crystal  space group  theory  result
InYSe₂Br₂  No. 25  DD-r2SCANH with spin-orbit coupling  excess of the least direct gap over the band gap by DD-r2SCANH 0.03 eV
MgInGaTe4  R3m  r2SCAN+rVV10  energy of formation -0.57 eV/atom